Relaxed structures from a DFT study of the aqueous oxidation of the Si-H bond of Si(OSiH3)(SiH3)2-H (a cluster model of silicon's native oxide) by ClO⁻; 3 further explicit waters, multistep oxidation

They can include metastable forms and fragments. Learned potentials proposed many of the starting structures.

The reactants' complex (1 Cl, 16 H, 5 O and 4 Si atoms, charge -1, singlet), relaxed in B3LYP-D4 in a continuum of water:
26
pbc="F F F"
Si -1.04 -3.014 -2.391
O -0.263 -2.169 -1.222
Si -0.241 -0.618 -0.525
Si -2.398 -0.3 0.334
Si 0.351 0.826 -2.274
H 0.807 -0.787 0.507
O 0.075 1.509 0.732
Cl -0.697 3.016 0.56
O 2.805 0.327 3.104
O 2.701 1.888 0.77
O 0.043 0.809 3.29
H -1.738 -4.178 -1.791
H -2.041 -2.158 -3.082
H -0.059 -3.506 -3.39
H -3.015 0.965 -0.142
H -3.294 -1.412 -0.103
H -2.409 -0.29 1.822
H 1.709 1.404 -2.085
H -0.61 1.948 -2.431
H 0.368 0.083 -3.569
H 2.907 0.833 2.267
H 1.841 0.401 3.28
H 1.707 1.767 0.702
H 3.052 1.527 -0.058
H -0.004 1.073 2.323
H -0.559 0.054 3.37

The products' complex (1 Cl, 16 H, 5 O and 4 Si atoms, charge -1, singlet), relaxed in B3LYP-D4 in a continuum of water:
26
pbc="F F F"
Si 0.175 -0.187 2.752
O -0.329 -0.283 1.175
Si -0.923 0.681 -0.048
Si -1.754 2.692 0.85
Si -2.526 -0.608 -1.191
H 0.615 0.449 -1.75
O 0.313 1.108 -1.056
Cl 3.513 -1.876 -1.163
O 1.184 -0.654 -2.832
O 0.751 -2.789 0.119
O 2.897 0.946 0.206
H 0.241 1.239 3.154
H -0.796 -0.905 3.61
H 1.508 -0.817 2.862
H -2.642 2.417 2.01
H -0.647 3.58 1.294
H -2.543 3.402 -0.192
H -1.897 -1.807 -1.806
H -3.588 -1.055 -0.25
H -3.159 0.2 -2.267
H 0.53 -1.36 -2.957
H 1.939 -1.09 -2.363
H 1.62 -2.519 -0.254
H 0.363 -1.958 0.447
H 2.016 1.124 -0.179
H 3.136 0.072 -0.171

An intermediate (1 Cl, 16 H, 5 O and 4 Si atoms, charge -1, singlet), relaxed in B3LYP-D4 in a continuum of water:
26
pbc="F F F"
Si 1.239 -2.423 1.947
O 0.792 -1.248 0.902
Si -0.664 -0.161 0.889
Si 0.685 1.766 1.201
Si -1.43 -1.253 -1.053
H -1.246 -0.725 2.144
O -2.01 1.205 0.848
Cl -3.654 0.727 1.057
O -1.636 2.265 -1.681
O 2.299 -0.597 -1.285
O 0.988 1.6 -2.552
H 0.23 -3.516 2.01
H 1.409 -1.888 3.326
H 2.533 -2.997 1.497
H 0.23 3.014 0.532
H 0.698 2.054 2.666
H 2.104 1.548 0.805
H -2.666 -0.712 -1.68
H -1.707 -2.682 -0.716
H -0.385 -1.28 -2.113
H -1.85 1.934 -0.776
H 1.803 -0.862 -0.471
H -2.312 1.877 -2.256
H 3.12 -0.205 -0.955
H 0.079 1.739 -2.208
H 1.35 0.819 -2.08
